Simulation summary

crystal; symmetry; case; theory; remark; result
Zr3Rh2AuAl3; P-62m; -; DFT-r2SCAN; -; "lattice constant a 7.265 Å; lattice constant c 3.477 Å; density 7.914 g/cm³; mean distance to the nearest neighbour 2.697 Å; shortest distance between two atoms 2.617 Å"
LaAg2O4; C2/c; V_{O}^0, 28-atom supercell, referenced to the pure elements; DFT-PBEsol; -; formation energy 1.1 eV
Ti4O5; I4/m; -; AM05; -; density of states within about 0.4 eV of the Fermi level 0.503 states/eV per atom
ordered RhZn2Ge0.5Si0.5(11-20) surface; P-6m2; t_film = 4.1 Å; DFT-r2SCAN; -; surface energy 1.4 J/m2
Mo4Se2STe5; Cm; -; r2SCAN+rVV10; -; mean electron effective mass 0.88 m_e
CaNi4Sn2(101) surface; I4/mcm; t_film = 5.4 Å; HSEsol; -; calculated band gap 0.0 eV
NiTl2PbO6; C2; -; r2SCAN+rVV10; -; density of states within about 0.4 eV of the Fermi level 0.500 states/eV per atom
Pd3Bi2S2; I213; Sn substituting for Bi, 1 in 8; DFT-r2SCAN; -; "lattice constant a 8.369 Å; mean distance from the doped site to its 3 nearest neighbours 2.713 Å; change in volume per atom -0.761 %"
TaNbW2; Pmmm; neutral Ta vacancy, 32-atom cell; DFT-r2SCAN; -; "mean outward shift of the defect site's first shell of neighbours -0.082 Å; largest shift of a host atom 0.110 Å"
TaNb2N3; P-3m1; V_{Ta}^0, 48-atom supercell, referenced to the pure elements; DFT-HSE06; doubtful: it includes the strain energy of another functional's geometry; formation energy 2.1 eV
Fe2CoPd3(110) surface; P4/mmm; t_film = 7.5 Å; v2-sregTM; -; "density of states within about 0.2 eV of the Fermi level 0.888 states/eV per atom; spin polarisation near the Fermi level -69.70 %; largest spin moment on one atom 3.191 μB"
Ba2Pd6AlSb(11-20) surface; R-3m; t_film = 13.7 Å; optB88-vdW; doubtful: the cells may differ in a second way, such as a distortion that only some of them made, so their differences needn't come from the stated change; density of states within about 0.2 eV of the Fermi level 0.479 states/eV per atom